Simulation summary

Ag2SnF6 in P-31m
functional: SG4
remark: without LO-TO splitting
ω_max(Γ): 523 cm⁻¹